{"formula": "Ga2NP", "sg": "P3m1", "case": "(11-20) surface, 3.6 Å film", "xc": "DFT (PBE)", "surface energy [J/m²]": 0.24}